Computed values

1. NaLiBi<sub>2</sub> [P4/mmm, No. 123], (110) face: r2SCAN meta-GGA surface energy 0.42 J/m²
2. Y<sub>8</sub>VNi<sub>7</sub>Bi<sub>8</sub> [F-43m, No. 216], (100) face: r2SCAN meta-GGA (remark: may be polar) surface energy 1.10 J/m²
3. brookite (titanium dioxide), (001) face: r2SCAN meta-GGA surface energy 1.05 J/m² [experimental value: TiO2 (brookite, Pbca): mean surface energy 1 J/m² (calorimetry)]
4. Ca<sub>3</sub>Cu<sub>3</sub>Ga<sub>8</sub> [Immm, No. 71], (013) face: r2SCAN meta-GGA surface energy 1.03 J/m²
5. Ca<sub>4</sub>Ti<sub>3</sub>SnSi<sub>4</sub>O<sub>20</sub> [P-1, No. 2], (11-2) face: r2SCAN meta-GGA surface energy 0.80 J/m²
6. Fe<sub>8</sub>Co<sub>2</sub>Si [C2/m, No. 12], (401) face: r2SCAN meta-GGA surface energy 2.43 J/m²
7. GdTa<sub>3</sub>O<sub>9</sub> [Pnma, No. 62], (101) face: r2SCAN meta-GGA (remark: perhaps lowered by a distortion) surface energy 1.14 J/m²
8. NaAg<sub>5</sub> [P6/mmm, No. 191], (20-21) face: r2SCAN meta-GGA surface energy 0.77 J/m²
9. Ta4MoAs4 [I4/m], (110) surface: r2SCAN meta-GGA surface energy 1.01 J/m²
10. hexagonal lithium zinc antimonide, (10-11) face: r2SCAN meta-GGA surface energy 0.57 J/m²
11. TiNb<sub>4</sub>Mo<sub>3</sub> [Pmmm, No. 47], (001) face: r2SCAN meta-GGA surface energy 2.51 J/m²
12. MgIn<sub>2</sub>GeN<sub>4</sub> [Pc, No. 7], (010) face: r²SCAN+rVV10 surface energy 1.68 J/m²
13. Gd2NiPtO6 [P21/c], (111) surface: r2SCAN meta-GGA surface energy 1.64 J/m²
14. Tl<sub>6</sub>SnBr<sub>8</sub> [R-3, No. 148], (01-15) face: r²SCAN+rVV10 surface energy 0.21 J/m²
15. Ti4VGa3 [I4/mmm], (114) surface: r2SCAN meta-GGA surface energy 2.02 J/m²
16. C15 Laves phase CeIr<sub>2</sub>, (110) face: r2SCAN meta-GGA surface energy 1.84 J/m²